Relaxed structures from a DFT study of the reaction O-SnCl3* + H2O → O-SnCl2(OH)* + HCl (co-reactant's ligand exchange; following O-H* + SnCl4 → O-SnCl3* + HCl; the grafted Sn is bonded to one O and one OH of the surface) on amorphous InGaZnO4 with 6.9 OH per nm²

They can include metastable forms, forms that only their symmetry keeps from distorting, and reference structures, such as a clean host or a free molecule. Many lattices were held, and may come from another functional. Learned potentials proposed many of the starting structures, and made any amorphous part.

A slab (3 Cl, 12 Ga, 15 H, 12 In, 56 O, 1 Sn and 12 Zn atoms), relaxed in r2SCAN+rVV10 with the first 49 atoms held:
111
Lattice="10.829 0 0 0.3179 10.7511 0 0 0 27.5" pbc="T T F"
H 6.159 1.301 6.038
H 9.985 6.903 6
O 6.706 1.677 6.732
H 1.831 8.44 6.737
O 10.09 6.826 6.95
O 8.868 9.608 7.05
H 6.772 5.285 7.134
O 2.513 8.651 7.381
H 3.297 10.146 7.561
Zn 3.717 7.121 7.902
Zn 6.086 3.032 8.03
O 6.423 4.947 7.963
O 2.601 5.678 8.016
In 7.698 0.346 8.124
Zn 0.766 6.134 8.088
Ga 9.493 8.29 8.071
O 3.888 10.652 8.162
O 5.386 7.717 8.442
O 4.489 2.702 9.114
O 0.259 7.92 9.051
O 1.716 3.176 9.243
Zn 1.709 9.127 9.236
Ga 4.83 9.322 9.173
O 7.258 2.042 9.269
In 2.622 1.39 9.402
H 9.552 5.044 9.396
O 10.501 5.272 9.447
O 6.345 10.305 9.376
O 8.415 7.617 9.45
In 3.377 4.463 9.578
In 6.727 6.307 9.645
O 9.246 10.389 9.787
O 0.994 0.127 9.881
O 3.435 8.629 10.243
In 5.629 1.426 10.6
O 8.09 4.944 10.619
O 4.987 5.459 10.582
Ga 10.218 0.599 10.681
O 9.913 2.411 10.734
Zn 8.079 2.971 10.749
In 10.23 7.105 10.838
In 7.68 9.351 10.783
In 0.573 3.853 10.89
O 3.678 0.929 11.12
O 2.184 5.177 11.183
Zn 4.381 7.154 11.381
O 6.287 7.765 11.385
O 6.467 2.804 11.964
Zn 2.419 8.977 11.968
O 0.569 8.51 11.901
O 6.563 0.084 11.973
O 10.416 5.506 12.201
O 1.536 2.373 12.325
Zn 5.68 4.596 12.262
O 8.786 8.297 12.317
Ga 8.677 4.976 12.441
O 10.032 0.343 12.564
Ga 2.94 1.24 12.813
O 3.291 7.387 12.899
Ga 10.205 9.3 13.09
O 8.915 3.272 13.196
In 2.246 5.517 13.24
O 7.132 5.673 13.169
Ga 7.13 7.552 13.19
O 2.883 10.229 13.331
In 6.491 1.264 13.604
In 10.745 2.175 13.634
O 4.21 4.678 13.605
O 4.374 1.72 13.932
O 5.881 8.651 14.131
Zn 4.027 8.678 14.201
O 0.964 4.15 14.528
O 1.09 6.761 14.568
Ga 4.761 3.361 14.717
O 8.114 7.761 14.853
O 10.598 9.582 14.891
Zn 1.664 10.191 14.907
O 7.417 0.052 15.012
O 1.402 1.327 15.028
O 6.56 2.971 14.99
Ga 8.324 3.454 14.976
H 1.632 7.426 15.061
O 9.116 5.03 15.401
Ga 7 9.197 15.538
O 9.558 2.195 15.567
Ga 10.95 5.574 15.644
O 2.642 8.642 15.605
Zn 9.145 0.345 15.731
In 1.735 3.002 16.152
Ga 8.318 6.528 16.223
O 3.818 3.461 16.355
H 2.985 8.694 16.507
Zn 10.126 8.671 16.665
H 3.921 4.333 16.761
O 10.088 6.831 16.84
H 10.367 2.245 16.957
Cl 5.186 9.913 16.964
O 1.289 4.906 17.054
O 6.844 5.88 17.054
O 8.009 8.759 17.125
H 3.385 0.469 17.479
O 10.223 10.438 17.464
O 0.3 2.278 17.634
H 6.458 6.559 17.618
O 2.738 1.128 17.874
H 0.863 4.961 17.917
H 7.754 9.209 17.938
Sn 0.59 0.44 18.42
H 3.207 1.506 18.633
Cl 1.949 9.076 18.715
Cl 0.594 1.144 20.628

A slab (3 Cl, 12 Ga, 15 H, 12 In, 56 O, 1 Sn and 12 Zn atoms), relaxed in r2SCAN+rVV10 with the first 49 atoms held:
111
Lattice="10.829 0 0 0.3179 10.7511 0 0 0 27.5" pbc="T T F"
H 6.159 1.301 6.038
H 9.985 6.903 6
O 6.706 1.677 6.732
H 1.831 8.44 6.737
O 10.09 6.826 6.95
O 8.868 9.608 7.05
H 6.772 5.285 7.134
O 2.513 8.651 7.381
H 3.297 10.146 7.561
Zn 3.717 7.121 7.902
Zn 6.086 3.032 8.03
O 6.423 4.947 7.963
O 2.601 5.678 8.016
In 7.698 0.346 8.124
Zn 0.766 6.134 8.088
Ga 9.493 8.29 8.071
O 3.888 10.652 8.162
O 5.386 7.717 8.442
O 4.489 2.702 9.114
O 0.259 7.92 9.051
O 1.716 3.176 9.243
Zn 1.709 9.127 9.236
Ga 4.83 9.322 9.173
O 7.258 2.042 9.269
In 2.622 1.39 9.402
H 9.552 5.044 9.396
O 10.501 5.272 9.447
O 6.345 10.305 9.376
O 8.415 7.617 9.45
In 3.377 4.463 9.578
In 6.727 6.307 9.645
O 9.246 10.389 9.787
O 0.994 0.127 9.881
O 3.435 8.629 10.243
In 5.629 1.426 10.6
O 8.09 4.944 10.619
O 4.987 5.459 10.582
Ga 10.218 0.599 10.681
O 9.913 2.411 10.734
Zn 8.079 2.971 10.749
In 10.23 7.105 10.838
In 7.68 9.351 10.783
In 0.573 3.853 10.89
O 3.678 0.929 11.12
O 2.184 5.177 11.183
Zn 4.381 7.154 11.381
O 6.287 7.765 11.385
O 6.467 2.804 11.964
Zn 2.419 8.977 11.968
O 0.56 8.523 11.867
O 6.632 0.124 11.96
O 10.424 5.535 12.212
O 1.523 2.407 12.34
Zn 5.706 4.599 12.271
Ga 8.672 5.026 12.424
O 8.76 8.308 12.411
O 10.026 0.357 12.562
Ga 2.912 1.25 12.794
O 3.255 7.366 12.882
Ga 10.232 9.318 13.068
O 8.93 3.36 13.202
In 2.245 5.466 13.244
O 7.151 5.726 13.203
Ga 7.09 7.608 13.234
O 2.858 10.245 13.309
In 6.426 1.219 13.638
O 4.212 4.68 13.585
In 10.729 2.192 13.664
O 4.333 1.706 13.928
O 5.824 8.771 13.964
Zn 3.979 8.654 14.184
O 0.923 4.07 14.63
O 1.158 6.664 14.626
Ga 4.684 3.346 14.714
Ga 8.271 3.445 14.95
O 10.651 9.554 14.862
Zn 1.727 10.242 14.926
O 1.348 1.341 15.042
O 6.499 2.994 14.968
H 1.72 7.331 15.087
O 7.831 7.781 15.117
O 7.199 0.022 15.152
O 9.395 2.053 15.441
Zn 9.021 0.178 15.639
O 9.071 4.947 15.638
O 2.585 8.647 15.639
Ga 6.662 9.202 15.636
Ga 0.161 5.473 15.71
In 1.651 2.876 16.349
O 3.731 3.484 16.321
Ga 8.438 6.563 16.316
H 3.217 8.796 16.371
O 5.036 9.247 16.52
Zn 10.808 8.626 16.639
H 3.774 4.362 16.722
H 10.07 2.183 16.814
O 10.214 6.877 16.786
O 1.266 4.821 17.169
H 5.147 9.616 17.403
O 9.988 10.284 17.398
O 10.74 2.255 17.585
O 7.496 9.229 17.622
O 7.295 6.582 17.745
H 8.403 9.583 17.769
H 0.842 4.906 18.03
H 7.444 8.295 17.954
Cl 2.563 1.204 18.288
Sn 0.222 0.463 18.481
H 7.571 6.005 18.463
Cl 1.488 8.925 18.618
Cl 10.397 0.829 20.661

A slab (3 Cl, 12 Ga, 15 H, 12 In, 56 O, 1 Sn and 12 Zn atoms), relaxed in r2SCAN+rVV10 with the first 49 atoms held:
111
Lattice="10.829 0 0 0.3179 10.7511 0 0 0 27.5" pbc="T T F"
H 6.159 1.301 6.038
H 9.985 6.903 6
O 6.706 1.677 6.732
H 1.831 8.44 6.737
O 10.09 6.826 6.95
O 8.868 9.608 7.05
H 6.772 5.285 7.134
O 2.513 8.651 7.381
H 3.297 10.146 7.561
Zn 3.717 7.121 7.902
Zn 6.086 3.032 8.03
O 6.423 4.947 7.963
O 2.601 5.678 8.016
In 7.698 0.346 8.124
Zn 0.766 6.134 8.088
Ga 9.493 8.29 8.071
O 3.888 10.652 8.162
O 5.386 7.717 8.442
O 4.489 2.702 9.114
O 0.259 7.92 9.051
O 1.716 3.176 9.243
Zn 1.709 9.127 9.236
Ga 4.83 9.322 9.173
O 7.258 2.042 9.269
In 2.622 1.39 9.402
H 9.552 5.044 9.396
O 10.501 5.272 9.447
O 6.345 10.305 9.376
O 8.415 7.617 9.45
In 3.377 4.463 9.578
In 6.727 6.307 9.645
O 9.246 10.389 9.787
O 0.994 0.127 9.881
O 3.435 8.629 10.243
In 5.629 1.426 10.6
O 8.09 4.944 10.619
O 4.987 5.459 10.582
Ga 10.218 0.599 10.681
O 9.913 2.411 10.734
Zn 8.079 2.971 10.749
In 10.23 7.105 10.838
In 7.68 9.351 10.783
In 0.573 3.853 10.89
O 3.678 0.929 11.12
O 2.184 5.177 11.183
Zn 4.381 7.154 11.381
O 6.287 7.765 11.385
O 6.467 2.804 11.964
Zn 2.419 8.977 11.968
O 0.566 8.517 11.874
O 6.605 0.102 11.976
O 10.421 5.531 12.215
O 1.527 2.392 12.332
Zn 5.678 4.591 12.281
Ga 8.676 5 12.429
O 8.779 8.311 12.376
O 10.026 0.355 12.565
Ga 2.917 1.24 12.803
O 3.25 7.352 12.881
Ga 10.248 9.318 13.084
O 8.92 3.32 13.187
O 7.152 5.711 13.2
Ga 7.131 7.579 13.181
In 2.228 5.455 13.267
O 2.859 10.228 13.328
In 6.46 1.279 13.608
O 4.193 4.645 13.576
In 10.749 2.2 13.676
O 4.359 1.691 13.905
O 5.822 8.698 13.978
Zn 3.974 8.623 14.166
O 0.935 4.106 14.614
Ga 4.666 3.33 14.738
O 1.154 6.705 14.668
Ga 8.277 3.437 14.948
O 10.668 9.558 14.881
O 1.375 1.363 15.042
O 6.503 3.004 14.962
O 8.01 7.85 15.015
Zn 1.73 10.25 14.966
O 7.236 0.075 15.147
H 1.717 7.355 15.142
O 9.433 2.094 15.473
O 9.061 4.979 15.528
Ga 6.795 9.202 15.464
Zn 9.065 0.23 15.684
Ga 10.955 5.501 15.713
O 2.734 8.713 15.672
O 3.73 3.406 16.313
Ga 8.344 6.529 16.258
In 1.683 2.915 16.356
H 3.119 8.758 16.558
Zn 10.616 8.619 16.69
O 10.091 6.857 16.817
H 10.141 2.196 16.915
O 5.867 8.896 17.001
H 4.216 3.863 17.074
O 1.16 4.821 17.176
O 6.934 6.298 17.373
H 6.461 7.15 17.449
O 10.011 10.325 17.409
O 10.838 2.234 17.644
H 5.912 9.615 17.639
H 5.827 5.178 17.839
H 0.715 4.877 18.029
O 5.1 4.566 18.144
Cl 2.647 1.036 18.199
Sn 0.3 0.4 18.483
Cl 1.462 8.807 18.568
H 5.488 4.009 18.825
Cl 10.575 0.758 20.689

A slab (3 Cl, 12 Ga, 15 H, 12 In, 56 O, 1 Sn and 12 Zn atoms), relaxed in r2SCAN+rVV10 with the first 49 atoms held:
111
Lattice="10.829 0 0 0.3179 10.7511 0 0 0 27.5" pbc="T T F"
H 6.159 1.301 6.038
H 9.985 6.903 6
O 6.706 1.677 6.732
H 1.831 8.44 6.737
O 10.09 6.826 6.95
O 8.868 9.608 7.05
H 6.772 5.285 7.134
O 2.513 8.651 7.381
H 3.297 10.146 7.561
Zn 3.717 7.121 7.902
Zn 6.086 3.032 8.03
O 6.423 4.947 7.963
O 2.601 5.678 8.016
In 7.698 0.346 8.124
Zn 0.766 6.134 8.088
Ga 9.493 8.29 8.071
O 3.888 10.652 8.162
O 5.386 7.717 8.442
O 4.489 2.702 9.114
O 0.259 7.92 9.051
O 1.716 3.176 9.243
Zn 1.709 9.127 9.236
Ga 4.83 9.322 9.173
O 7.258 2.042 9.269
In 2.622 1.39 9.402
H 9.552 5.044 9.396
O 10.501 5.272 9.447
O 6.345 10.305 9.376
O 8.415 7.617 9.45
In 3.377 4.463 9.578
In 6.727 6.307 9.645
O 9.246 10.389 9.787
O 0.994 0.127 9.881
O 3.435 8.629 10.243
In 5.629 1.426 10.6
O 8.09 4.944 10.619
O 4.987 5.459 10.582
Ga 10.218 0.599 10.681
O 9.913 2.411 10.734
Zn 8.079 2.971 10.749
In 10.23 7.105 10.838
In 7.68 9.351 10.783
In 0.573 3.853 10.89
O 3.678 0.929 11.12
O 2.184 5.177 11.183
Zn 4.381 7.154 11.381
O 6.287 7.765 11.385
O 6.467 2.804 11.964
Zn 2.419 8.977 11.968
O 0.555 8.529 11.865
O 6.564 0.072 11.997
O 10.434 5.503 12.189
O 1.504 2.344 12.296
Zn 5.712 4.591 12.265
O 8.753 8.3 12.43
O 9.975 0.368 12.55
Ga 8.717 4.953 12.53
Ga 2.917 1.235 12.815
O 3.302 7.378 12.897
Ga 7.107 7.538 13.096
Ga 10.231 9.342 13.064
O 7.158 5.709 13.21
O 8.842 3.243 13.257
In 2.291 5.456 13.253
O 2.946 10.192 13.327
In 6.579 1.319 13.596
O 4.252 4.672 13.592
In 10.71 2.243 13.657
O 4.375 1.672 13.911
O 5.972 8.509 14.183
Zn 4.091 8.653 14.155
O 1.088 4.069 14.561
Ga 4.712 3.309 14.702
O 1.253 6.726 14.667
O 10.686 9.571 14.83
O 1.34 1.295 14.932
O 6.529 2.977 14.929
Zn 1.756 10.174 14.941
O 9.304 5.205 15.02
O 7.365 0.053 15.094
Ga 8.29 3.592 15.15
H 1.827 7.366 15.149
O 8.292 7.895 15.487
O 9.493 2.227 15.599
Ga 0.257 5.468 15.647
Ga 6.993 9.19 15.571
Zn 9.156 0.347 15.735
O 2.828 8.702 15.661
In 1.706 2.766 16.297
O 3.768 3.466 16.321
Ga 8.503 6.299 16.422
Zn 10.23 8.459 16.389
H 3.657 4.386 16.601
H 3.095 8.74 16.588
O 7.702 4.63 16.791
O 10.259 6.659 16.975
H 10.225 2.143 17.054
O 1.307 4.7 17.102
O 6.102 8.999 17.171
H 6.924 4.487 17.336
O 10.059 10.181 17.357
H 5.841 9.811 17.618
O 0.163 2.056 17.699
Cl 2.779 0.788 17.88
H 6.968 7.88 17.902
H 0.89 4.842 17.959
O 7.545 7.075 18.124
Sn 0.414 0.151 18.428
Cl 1.588 8.663 18.678
H 8.214 7.365 18.757
Cl 10.751 0.626 20.637

A slab (3 Cl, 12 Ga, 15 H, 12 In, 56 O, 1 Sn and 12 Zn atoms), relaxed in r2SCAN+rVV10 with the first 49 atoms held:
111
Lattice="10.829 0 0 0.3179 10.7511 0 0 0 27.5" pbc="T T F"
H 6.159 1.301 6.038
H 9.985 6.903 6
O 6.706 1.677 6.732
H 1.832 8.44 6.737
O 10.09 6.826 6.95
O 8.868 9.608 7.05
H 6.772 5.285 7.134
O 2.513 8.651 7.381
H 3.297 10.146 7.561
Zn 3.717 7.121 7.902
Zn 6.086 3.032 8.03
O 6.423 4.947 7.963
O 2.601 5.678 8.016
In 7.698 0.346 8.124
Zn 0.766 6.134 8.088
Ga 9.493 8.29 8.071
O 3.888 10.652 8.162
O 5.386 7.717 8.442
O 4.489 2.702 9.114
O 0.259 7.92 9.051
O 1.716 3.176 9.243
Zn 1.709 9.127 9.236
Ga 4.83 9.322 9.173
O 7.258 2.042 9.269
In 2.622 1.39 9.402
H 9.552 5.044 9.396
O 10.501 5.272 9.447
O 8.415 7.617 9.45
O 6.345 10.305 9.376
In 3.377 4.463 9.578
In 6.727 6.307 9.645
O 9.246 10.39 9.787
O 0.994 0.127 9.881
O 3.435 8.628 10.243
In 5.629 1.426 10.6
O 8.09 4.944 10.619
O 4.987 5.459 10.582
Ga 10.218 0.599 10.681
O 9.913 2.411 10.734
Zn 8.079 2.971 10.749
In 10.23 7.105 10.838
In 7.68 9.351 10.783
In 0.573 3.853 10.89
O 3.678 0.929 11.12
O 2.184 5.177 11.183
Zn 4.381 7.154 11.381
O 6.286 7.765 11.385
O 6.467 2.804 11.964
Zn 2.419 8.978 11.968
O 0.56 8.517 11.867
O 6.568 0.069 11.995
O 10.418 5.521 12.205
O 1.525 2.359 12.269
Zn 5.709 4.591 12.274
O 10 0.351 12.547
Ga 8.696 4.943 12.482
O 8.757 8.305 12.462
Ga 2.92 1.229 12.847
O 3.306 7.373 12.9
Ga 7.095 7.539 13.067
Ga 10.264 9.33 13.09
O 7.184 5.718 13.219
O 8.901 3.299 13.29
In 2.27 5.47 13.261
O 2.992 10.171 13.317
In 6.552 1.298 13.608
In 10.756 2.204 13.629
O 4.24 4.683 13.58
O 4.404 1.696 13.901
O 6.021 8.44 14.227
Zn 4.12 8.621 14.185
O 1.022 4.088 14.581
Ga 4.734 3.337 14.692
O 1.221 6.711 14.68
O 1.529 1.319 14.841
O 6.555 3.016 14.906
O 10.737 9.552 14.855
Zn 1.811 10.185 14.957
O 7.312 0.079 15.143
Ga 8.36 3.432 15.183
H 1.788 7.355 15.165
O 9.174 5.088 15.43
O 9.599 2.069 15.464
Zn 9.14 0.236 15.717
Ga 0.259 5.467 15.733
O 2.834 8.683 15.673
Ga 6.865 9.242 15.687
O 8.318 8.152 15.936
In 1.748 2.782 16.266
O 3.815 3.463 16.315
H 3.303 8.81 16.512
Ga 8.554 6.449 16.556
Zn 10.341 8.551 16.576
H 3.76 4.365 16.659
O 5.488 9.257 16.873
H 10.259 2.123 17.011
O 10.35 6.72 17.011
O 1.384 4.713 17.12
H 7.075 2.699 17.226
O 7.849 3.277 17.259
H 5.414 10.053 17.409
O 10.141 10.286 17.405
O 7.201 5.738 17.545
O 0.198 2.12 17.647
H 7.502 4.166 17.568
Cl 2.818 0.898 17.947
H 1.001 4.82 17.999
H 6.753 6.352 18.134
Sn 0.466 0.265 18.5
Cl 1.599 8.781 18.799
Cl 10.804 0.862 20.675

A slab (2 Cl, 12 Ga, 14 H, 12 In, 56 O, 1 Sn and 12 Zn atoms), relaxed in r2SCAN+rVV10 with the first 49 atoms held:
109
Lattice="10.829 0 0 0.3179 10.7511 0 0 0 27.5" pbc="T T F"
H 6.159 1.301 6.038
H 9.985 6.903 6
O 6.706 1.677 6.732
H 1.831 8.44 6.737
O 10.09 6.826 6.95
O 8.868 9.608 7.05
H 6.772 5.285 7.134
O 2.513 8.651 7.381
H 3.297 10.146 7.561
Zn 3.717 7.121 7.902
Zn 6.086 3.032 8.03
O 6.423 4.947 7.963
O 2.601 5.678 8.016
In 7.698 0.346 8.124
Zn 0.766 6.134 8.088
Ga 9.493 8.29 8.071
O 3.888 10.652 8.162
O 5.386 7.717 8.442
O 4.489 2.702 9.114
O 0.259 7.92 9.051
O 1.716 3.176 9.243
Zn 1.709 9.127 9.236
Ga 4.83 9.322 9.173
O 7.258 2.042 9.269
In 2.622 1.39 9.402
H 9.552 5.044 9.396
O 10.501 5.272 9.447
O 6.345 10.305 9.376
O 8.415 7.617 9.45
In 3.377 4.463 9.578
In 6.727 6.307 9.645
O 9.246 10.389 9.787
O 0.994 0.127 9.881
O 3.435 8.629 10.243
In 5.629 1.426 10.6
O 8.09 4.944 10.619
O 4.987 5.459 10.582
Ga 10.218 0.599 10.681
O 9.913 2.411 10.734
Zn 8.079 2.971 10.749
In 10.23 7.105 10.838
In 7.68 9.351 10.783
In 0.573 3.853 10.89
O 3.678 0.929 11.12
O 2.184 5.177 11.183
Zn 4.381 7.154 11.381
O 6.287 7.765 11.385
O 6.467 2.804 11.964
Zn 2.419 8.977 11.968
O 0.568 8.506 11.886
O 6.625 0.12 11.966
O 10.436 5.544 12.225
Zn 5.697 4.598 12.278
O 1.521 2.404 12.35
Ga 8.687 5.013 12.424
O 8.784 8.316 12.396
O 10.027 0.346 12.56
Ga 2.904 1.237 12.803
O 3.227 7.336 12.86
Ga 10.269 9.316 13.108
O 8.933 3.341 13.18
O 7.165 5.72 13.203
Ga 7.136 7.592 13.188
In 2.216 5.448 13.268
O 2.845 10.23 13.323
In 6.433 1.255 13.621
O 4.204 4.678 13.584
In 10.731 2.159 13.677
O 4.33 1.702 13.93
O 5.828 8.74 13.9
Zn 3.983 8.61 14.101
O 0.92 4.1 14.642
Ga 4.671 3.347 14.721
O 1.255 6.69 14.765
O 6.496 3.01 14.948
Ga 8.272 3.449 14.93
O 10.693 9.563 14.904
O 1.359 1.326 15.048
Zn 1.787 10.199 15.026
O 7.934 7.837 15.067
O 7.139 0.035 15.161
H 1.843 7.296 15.258
O 9.371 2.039 15.415
Ga 6.676 9.17 15.498
O 9.073 4.965 15.571
Zn 8.957 0.181 15.702
O 2.952 8.77 15.75
Ga 10.978 5.493 15.757
O 3.718 3.491 16.32
Ga 8.367 6.54 16.286
In 1.643 2.86 16.369
H 3.704 8.932 16.366
H 3.793 4.356 16.744
Zn 10.59 8.653 16.737
H 10.042 2.181 16.813
O 10.119 6.859 16.835
O 5.525 8.931 16.883
O 1.21 4.791 17.214
H 5.793 8.104 17.322
O 6.948 6.427 17.415
O 9.762 10.305 17.458
O 10.713 2.233 17.575
H 2.186 9.187 17.819
O 1.24 9.275 17.988
H 0.761 4.826 18.067
Cl 2.545 1.168 18.256
H 7.157 6.011 18.257
Sn 0.16 0.39 18.386
Cl 10.582 0.556 20.644

A slab (2 Cl, 12 Ga, 14 H, 12 In, 56 O, 1 Sn and 12 Zn atoms), relaxed in r2SCAN+rVV10 with the first 49 atoms held:
109
Lattice="10.829 0 0 0.3179 10.7511 0 0 0 27.5" pbc="T T F"
H 6.159 1.301 6.038
H 9.985 6.903 6
O 6.706 1.677 6.732
H 1.831 8.44 6.737
O 10.09 6.826 6.95
O 8.868 9.608 7.05
H 6.772 5.285 7.134
O 2.513 8.651 7.381
H 3.297 10.146 7.561
Zn 3.717 7.121 7.902
Zn 6.086 3.032 8.03
O 6.423 4.947 7.963
O 2.601 5.678 8.016
In 7.698 0.346 8.124
Zn 0.766 6.134 8.088
Ga 9.493 8.29 8.071
O 3.888 10.652 8.162
O 5.386 7.717 8.442
O 4.489 2.702 9.114
O 0.259 7.92 9.051
O 1.716 3.176 9.243
Zn 1.709 9.127 9.236
Ga 4.83 9.322 9.173
O 7.258 2.042 9.269
In 2.622 1.39 9.402
H 9.552 5.044 9.396
O 10.501 5.272 9.447
O 6.345 10.305 9.376
O 8.415 7.617 9.45
In 3.377 4.463 9.578
In 6.727 6.307 9.645
O 9.246 10.389 9.787
O 0.994 0.127 9.881
O 3.435 8.629 10.243
In 5.629 1.426 10.6
O 8.09 4.944 10.619
O 4.987 5.459 10.582
Ga 10.218 0.599 10.681
O 9.913 2.411 10.734
Zn 8.079 2.971 10.749
In 10.23 7.105 10.838
In 7.68 9.351 10.783
In 0.573 3.853 10.89
O 3.678 0.929 11.12
O 2.184 5.177 11.183
Zn 4.381 7.154 11.381
O 6.287 7.765 11.385
O 6.467 2.804 11.964
Zn 2.419 8.977 11.968
O 0.549 8.537 11.854
O 6.557 0.067 11.989
O 10.435 5.542 12.206
O 1.531 2.366 12.281
Zn 5.687 4.579 12.283
Ga 8.702 4.999 12.43
O 9.993 0.361 12.545
O 8.743 8.295 12.456
Ga 2.919 1.224 12.839
O 3.289 7.361 12.896
Ga 7.078 7.544 13.083
Ga 10.237 9.335 13.076
O 8.939 3.336 13.19
O 7.192 5.714 13.226
In 2.253 5.452 13.275
O 2.977 10.174 13.324
In 6.504 1.251 13.635
O 4.236 4.67 13.607
In 10.764 2.197 13.65
O 4.392 1.7 13.913
O 5.986 8.425 14.239
Zn 4.088 8.595 14.205
O 0.991 4.06 14.61
Ga 4.73 3.331 14.735
O 1.178 6.676 14.68
O 10.687 9.534 14.839
O 1.464 1.307 14.875
Zn 1.751 10.178 14.939
O 6.561 2.998 14.955
Ga 8.333 3.471 14.969
H 1.729 7.353 15.14
O 7.616 10.733 15.087
O 9.458 2.075 15.431
O 9.142 5.005 15.557
O 2.759 8.658 15.637
Zn 9.086 0.224 15.731
Ga 6.841 9.185 15.73
Ga 0.248 5.436 15.777
O 8.277 8.068 15.955
In 1.734 2.744 16.339
O 3.813 3.382 16.35
Zn 10.276 8.521 16.541
H 3.091 8.732 16.544
Ga 8.507 6.386 16.678
H 3.824 4.247 16.782
H 10.15 2.18 16.919
O 5.488 9.424 16.924
O 10.33 6.699 17.035
O 1.421 4.718 17.14
O 10.184 10.269 17.371
O 10.86 2.22 17.616
O 7.065 5.919 17.645
H 5.555 8.794 17.651
H 3.079 0.538 17.773
O 2.303 1.115 17.767
H 1.05 4.84 18.021
H 7.213 5.184 18.247
Sn 0.494 0.367 18.408
Cl 1.884 8.97 18.696
Cl 0.045 0.888 20.612

A slab (2 Cl, 12 Ga, 14 H, 12 In, 56 O, 1 Sn and 12 Zn atoms), relaxed in r2SCAN+rVV10 with the first 49 atoms held:
109
Lattice="10.829 0 0 0.3179 10.7511 0 0 0 27.5" pbc="T T F"
H 6.159 1.301 6.038
H 9.985 6.903 6
O 6.706 1.677 6.732
H 1.832 8.44 6.737
O 10.09 6.826 6.95
O 8.868 9.608 7.05
H 6.772 5.285 7.134
O 2.513 8.651 7.381
H 3.297 10.146 7.561
Zn 3.717 7.121 7.902
Zn 6.086 3.032 8.03
O 6.423 4.947 7.963
O 2.601 5.678 8.016
In 7.698 0.346 8.124
Zn 0.766 6.134 8.088
Ga 9.493 8.29 8.071
O 3.888 10.652 8.162
O 5.386 7.717 8.442
O 4.489 2.702 9.114
O 0.259 7.92 9.051
O 1.716 3.176 9.243
Zn 1.709 9.127 9.236
Ga 4.83 9.322 9.173
O 7.258 2.042 9.269
In 2.622 1.39 9.402
H 9.552 5.044 9.396
O 10.501 5.272 9.447
O 8.415 7.617 9.45
O 6.345 10.305 9.376
In 3.377 4.463 9.578
In 6.727 6.307 9.645
O 9.246 10.39 9.787
O 0.994 0.127 9.881
O 3.435 8.628 10.243
In 5.629 1.426 10.6
O 8.09 4.944 10.619
O 4.987 5.459 10.582
Ga 10.218 0.599 10.681
O 9.913 2.411 10.734
Zn 8.079 2.971 10.749
In 10.23 7.105 10.838
In 7.68 9.351 10.783
In 0.573 3.853 10.89
O 3.678 0.929 11.12
O 2.184 5.177 11.183
Zn 4.381 7.154 11.381
O 6.286 7.765 11.385
O 6.467 2.804 11.964
Zn 2.419 8.978 11.968
O 0.548 8.535 11.859
O 6.548 0.062 11.989
O 10.434 5.54 12.204
O 1.533 2.365 12.29
Zn 5.687 4.578 12.285
Ga 8.702 4.993 12.435
O 9.996 0.361 12.549
O 8.741 8.299 12.466
Ga 2.925 1.226 12.836
O 3.292 7.362 12.893
Ga 7.077 7.541 13.079
Ga 10.242 9.337 13.086
O 8.932 3.325 13.189
O 7.189 5.713 13.221
In 2.259 5.448 13.277
O 2.971 10.178 13.326
In 6.517 1.264 13.625
O 4.238 4.665 13.611
In 10.767 2.203 13.661
O 4.396 1.698 13.908
Zn 4.094 8.604 14.186
O 5.992 8.414 14.255
O 0.999 4.064 14.606
Ga 4.73 3.326 14.74
O 1.199 6.684 14.682
O 1.445 1.302 14.907
O 6.562 3 14.947
O 10.694 9.531 14.853
Ga 8.33 3.486 14.977
Zn 1.761 10.171 14.956
O 7.654 10.743 15.06
H 1.756 7.348 15.151
O 9.465 2.103 15.45
O 9.154 5.043 15.483
O 2.8 8.665 15.646
Zn 9.114 0.245 15.727
Ga 6.853 9.213 15.708
Ga 0.252 5.448 15.764
O 8.27 8.104 16.037
In 1.715 2.752 16.355
O 3.807 3.344 16.35
H 3.176 8.744 16.535
Ga 8.503 6.371 16.647
Zn 10.269 8.532 16.574
H 3.88 4.173 16.841
O 5.465 9.427 16.873
H 10.125 2.213 16.961
O 10.321 6.698 17.024
O 1.409 4.725 17.142
O 10.158 10.288 17.389
O 7.136 5.596 17.517
O 10.841 2.246 17.652
H 5.748 9.743 17.736
H 3.026 0.539 17.758
O 2.28 1.149 17.815
H 1.014 4.842 18.014
H 6.616 6.226 18.025
Sn 0.462 0.39 18.431
Cl 1.863 8.995 18.69
Cl 10.833 0.872 20.642
